HSE06 under pressure (with r²SCAN's cells and pressures) gives LiSrN (space group P42/mmc) a least direct HSE06 gap's slope with the logarithm of the volume of -2.99 eV.
HSE06 under pressure (with r²SCAN's cells and pressures) predicts that MgTiN2 (space group R-3m) has a least direct HSE06 gap's slope with the logarithm of the volume of -1.62 eV.